Computed values

At the SG4 level, ordered Al3Te3.5Se0.5 (Pm, monoclinic) (remark: doubtful: it includes the strain energy of another functional's geometry) shows an alloy formation enthalpy from the R-3m parent compounds Al3Se4 and Al3Te4 of 19.31 meV atom⁻¹.

At the SG4 level, Al3TeSe3 (Pm, monoclinic) (remark: doubtful: it includes the strain energy of another functional's geometry) shows an alloy formation enthalpy from the R-3m parent compounds Al3Se4 and Al3Te4 of 23.33 meV atom⁻¹.

According to r²SCAN+D3(BJ), ordered Al3Te2.5Se1.5 (Pm, monoclinic) (remark: doubtful: it includes the strain energy of another functional's geometry) has an alloy formation enthalpy from the R-3m parent compounds Al3Se4 and Al3Te4 of 26.94 meV atom⁻¹.